Calculated properties

Within DFT (r2SCAN), Sn3Pd5 (space group Cmmm, #65) is found to have a mean atomic volume of 17.1 Å^3/atom.